Calculated properties

| compound | space group | case | theory | remark | result |
|---|---|---|---|---|---|
| gaseous In(OEt)3 | - | name: triethoxoindium | binary-encounter-Bethe (BEB) theory on G0W0 levels//ωB97X-D3(BJ) | not checked against measurements | ⟨σ_ion v⟩ for Maxwellian electrons at kT_e = 2 eV 5.3e-16 m³/s; ⟨σ_ion v⟩ for Maxwellian electrons at kT_e = 3 eV 4.6e-15 m³/s; ⟨σ_ion v⟩ for Maxwellian electrons at kT_e = 5 eV 3.2e-14 m³/s; ⟨σ_ion v⟩ for Maxwellian electrons at kT_e = 10 eV 1.8e-13 m³/s |
| zircon (ZrSiO4) | - | Sc_Si | DD-RSH-CAM | this charge state isn't settled | minimum Sc–O interatomic distance in charge state +3 1.89 Å; scandium displacement from the lattice site in the +3 charge state 1.73 Å; minimum Sc–O interatomic distance in charge state +2 1.88 Å; scandium displacement from the lattice site in the +2 charge state 1.42 Å; minimum Sc–O interatomic distance in charge state -1 1.89 Å; scandium displacement from the lattice site in the -1 charge state 0.00 Å |
| amorphous In-Zn mixed oxide with a molar In-to-Zn ratio of 1:2 | - | O atom (neighbours Zn at 1.98 Å (which has 4 O), Zn at 1.99 Å (4 O), Zn at 2.02 Å (4 O), In at 2.15 Å (5 O)), non-defective cell, melt-quench realization 4 | HSE06 ΔSCF on r2SCAN geometries | not checked against measurements; a learned potential made the glass | O 1s core-level shift (CLS) from the mean O binding energy in the pristine film 0.47 eV |
| a single Co adatom on Mo(211) | - | - | r2SCAN+rVV10 | this method missed its lab check on barriers; functionals disagree on its spin; the slab's magnetism may be an artefact | hopping diffusion barrier E_hop along the lowest-barrier direction 0.395 eV; activation energy for adatom hopping in the second easiest direction 1.447 eV; activation barrier for atomic exchange between the adatom and the surface layer 1.593 eV |
| NiSi | Pnma | Sb migration by the vacancy mechanism, on Si's site, paired with a vacancy of Si, axes b < a < c | DFT (r2SCAN) | - | QTAIM (Bader) net atomic charge of Sb at the saddle point 0.38 e; μ(Sb) at the transition state 0 μ_B; V_rel (saddle point) 9.4 Å3; minimum Sb-Ni distance at the transition state 2.40 Å; minimum Sb-Si distance at the transition state 2.73 Å |
| ZB GaN containing 16.7% calcium and 16.7% tin (cation basis) | - | fully relaxed, single Ga32Ca8Sn8N48 SQS | DFT (LDA) | not checked against measurements | energy difference from the wurtzite phase, E − E_wurtzite 21.0 meV per formula unit |
| amorphous indium gallium zinc oxide with an atomic ratio of In:Ga:Zn = 2:1:2 | - | O atom (bonded to 2 In, 1 Ga and 1 Zn; 3.55 Å from the defect) at interstitial H (charge -1; as a hydroxyl; nearest metals Ga at 2.3 Å, Ga at 2.5 Å, Ga at 2.6 Å, Zn at 2.6 Å and In at 2.6 Å) | DFT (r2SCAN) | such values missed their lab check; a learned potential made the glass; metals trap two of the electrons, and in HSE06 such forms are almost never as stable as charge +1; includes a lasting rearrangement of the glass | NQCC C_Q for ¹⁷O 1.92 MHz; electric field gradient asymmetry parameter 0.81 |
| 4H-SiC | - | nearest-neighbor Cl_C–F_i pair, at a cubic (k) C lattice site, total spin moment 0 μB in the +2 charge state and 1 μB in the +1 charge state | DD-r2SCAN | - | ε(+2/+1) − Ev 2.37 eV; Ec − ε(+2/+1) 1.14 eV |
| amorphous In-Ga mixed oxide with a molar In-to-Ga ratio of 1:2 | - | In atom (bonded to 5 O; 3.30 Å from the defect) at interstitial H (charge +1; as a hydroxyl; nearest metals Ga at 2.3 Å, In at 2.7 Å, Ga at 3.1 Å, In at 3.3 Å and Ga at 3.3 Å) | DFT (r2SCAN) | not checked against measurements; a learned potential made the glass; without the cell's charged background, about 0.2 eV higher per unit of positive charge; with the core hole its sign may differ | initial-state contribution to the In 1s binding energy shift from the average over In atoms in the defect-free film 0.08 eV; change in the atom's initial-state In 1s binding energy on introducing the defect 0.14 eV |
| hydrogen interstitial (H_i) in amorphous In-Ti oxide with In:Ti = 5:1 | - | charge state -1, H forms a hydroxyl on an O with three In neighbours (2.19, 2.21, 2.58 Å), nearest other O 1.55 Å from H | DFT (r2SCAN) | a learned potential made the glass; this method's wavenumbers just missed their lab check | calculated harmonic O-H stretch frequency 3142 cm⁻¹; O–H distance 0.990 Å; Bader charge on H 0.59 e |
| amorphous In-Ga oxide (In:Ga = 3:1) | - | O atom (bonded to 3 In and 1 Ga; to 2 In and 1 Ga without the defect; 3.79 Å from the defect) at an O vacancy holding one H (charge +1; as H on metal; the missing O was bonded to 3 In and 1 Ga; nearest metals In at 2.1 Å, Ga at 2.2 Å, In at 2.2 Å, In at 2.5 Å and In at 3.4 Å) | LAK on r2SCAN geometries | such values missed their lab check; a learned potential made the glass; the sign means little, as η is near 1 | NQCC C_Q for ¹⁷O -3.17 MHz |
| amorphous In-Zn mixed oxide with a molar In-to-Zn ratio of 1:5 | - | H atom (neighbours Zn at 1.62 Å (which has 3 O); nearest O at 2.46 and 2.76 Å; H at 1.50 Å) at two interstitial H from a split H2 (charge 0; as one H on metal and a hydroxyl; the metals nearest to either H are Zn at 1.6 Å, Zn at 2.4 Å, Zn at 2.5 Å, In at 2.6 Å and In at 2.7 Å) | DFT (r2SCAN) | such values missed their lab check, which had only other elements; a learned potential made the glass; includes a lasting rearrangement of the glass | quadrupolar coupling C_Q(²H) 0.054 MHz; electric field gradient asymmetry parameter 0.42 |
| nitrogen diffusion along the Σ9 (114)[1-10] symmetric tilt grain boundary in bcc Ta | - | - | RPBE | the same calculation in r2SCAN missed its lab check | barrier to interstitial diffusion of N along [1-10] 1.81 eV; barrier to interstitial diffusion of N along [22-1] 1.81 eV |
| TiC | Fm-3m | In_Ti, rich limits from the elemental reference phases or the onset of spontaneous vacancy formation, neglecting secondary compound phases | optB86b-vdW on r2SCAN geometries | not checked against measurements | heat of solution of bulk indium at the Ti-rich limit 5.99 eV; heat of solution of bulk indium at the C-rich limit 5.12 eV |
| Mo3Si | Pm-3n | Ar trapped at a vacancy of Mo | DFT (r2SCAN) | not checked against measurements; the small cell strains the interstitial, raising its energy | log₁₀(N_vac/N_host) for a trapped Ar fraction of 0.5 at T = 100 °C -94.9; log₁₀(N_vac/N_host) for a trapped Ar fraction of 0.5 at T = 400 °C -52.7; log₁₀(N_vac/N_host) for a trapped Ar fraction of 0.5 at T = 800 °C -33.2 |
| single Ti interstitial in amorphous SiOₓ, x = 1.5 | - | +3 charge state, Fermi level at the middle of the gap, averaged over supercells using the most stable site in each | PBEsol on r2SCAN geometries | not checked against measurements; the glass is a bond-switching model; the glass settled further in some cells | heat of solution relative to bulk Ti 5.60 eV; E_sol (ref. free Ti atom) -0.23 eV |